Q: What does r²SCAN+rVV10 give for a surface Ru atom (bonded to 6 Al and 4 Ru, and to N of the adsorbate; 0.2 Å above the adsorbate-free surface's top heavy atom) beside intact adsorbed NF3 on bare RuAl(110) surface (coverage 1.00 per nm²) (remark: at best metastable, as a reacted form is lower)?
A: The smallest bonded Ru–Al distance is 2.58 angstrom, the maximum Ru–Al bond length is 2.70 angstrom, the length of the shortest ruthenium–ruthenium bond is 2.99 angstrom, the longest Ru–Ru bond length is 3.09 angstrom and the surface–adsorbate Ru–N bond length is 2.01 angstrom.